DFT results

At the r²SCAN + dilute-defect thermodynamics with r²SCAN vibrations level, Mo vacancy in MoSi2 [I4/mmm] (remark: this method missed its lab check on diffusion in compounds; may not be converged with the cell's size) shows a log10 of the equilibrium concentration per lattice site at 400 °C (stoichiometric crystal) of -17.3, a log10 of the equilibrium concentration per lattice site at 400 °C (0.2 at.% excess Mo) of -39.0 and a log10 of the equilibrium concentration per lattice site at 400 °C (0.2 at.% excess Si) of -2.5.